CuInGeSe₄ (space group I4̄), N substitutional on Se | r²SCAN+rVV10 with HSE06 band edges | ZPL energy for electron capture by the 0 charge state: 1.05 eV | structural relaxation energy after a defect of charge 0 captures an electron: 0.17 eV | mean energy of the phonons coupled to electron capture by a center of charge 0: 39 meV | Huang–Rhys factor (lower bound) for electron capture in the 0 charge state: 4.5 | classical electron capture barrier for charge state 0: 1.10 eV | free-to-bound emission peak (radiative electron capture, initial q = 0): 0.87 eV